Simulation summary

Ba2CdAsBi in Cmc21, no. 36 by r2SCAN => lattice constant a 4.795 Å, lattice constant b 17.77 Å, lattice constant c 8.547 Å
VMo4(010) in C2/m, no. 12, 6.6 Å film by PBEsol => surface energy 3.26 J/m²